First-principles data

When C2GeInRe6 (P4/mmm, tetragonal) is calculated with GGA-PBEsol, the formation energy is 0.50 eV per atom. We ran rev-vdW-DF2 on S3SeSnW (P3m1, trigonal) and found that its volume per atom is 21.0 Å^3/atom. When HfO4Pb (Cmmm, orthorhombic) is calculated with GGA-PBE (remark: doubtful), the static relative permittivity is 22.9. We ran GGA-PBEsol on GePb2Si (C222, orthorhombic) and found that its average DOS within approximately ±0.2 eV of the Fermi level is 0.484 states/eV per atom and its average vF is 10.50 10⁵ m/s.